Simulation summary

At the GGA-PBEsol level, the solute Ag on the (110) surface of W (Im-3m) (unreconstructed, with the step along [1-11], on the vicinal (5 4 -1) surface with terraces 11.6 Å wide, one Ag per 8.2 Å of step, with Ag in place of a top-layer W atom at the step's foot) (remark: converged only to about 0.04 eV) shows a WF shift vs. the pristine surface of 0.00 eV.
At the r²SCAN+rVV10 level, the reaction O-H* + Si3H8 → O-SiH2(SiH3)* + SiH4 (first ligand exchange) on hydroxylated α-Al2O3(0001), with 15.3 bridging OH per nm² (1.37 nm² cell) shows a μ_after − μ_before for the surface in this step (per cell, outward component, without any gaseous product) of -0.42 e Å.
According to HSE06 on r²SCAN geometries, an H that isn't a hydroxyl's at an O vacancy holding one H (charge 0; with one electron trapped on metals) in a-InGaZnO4 at a low density of 5.53 g/cm³ (remark: not checked against measurements; a learned potential made the glass; such forms are almost never the stable ones; most sites may ionize in a larger cell; some sites aren't minima in HSE06) has a site-averaged isotropic hyperfine constant of ¹H (26 sites) of 60 MHz, a lowest ¹H A_iso among 26 sites of 4.0 MHz, a ¹H isotropic hyperfine parameter (upper end of the range over 26 sites) of 199 MHz and a site-to-site variation in the isotropic ¹H hyperfine coupling (1σ, 26 sites) of 56 MHz.
At the ωB97M-V//r²SCAN+rVV10 level, the ligand transfer F* + SiHCl(CH3)2 → Cl* + SiHF(CH3)2, which hands Cl to a top Al atom (originally bonded to 5 F) on five-coordinate site of α-AlF3(01-12) (in-plane supercell area: 1.92 nm2) (remark: not checked against measurements) shows a lowest bound-state energy found, referenced to the separated reactants of -1.74 eV.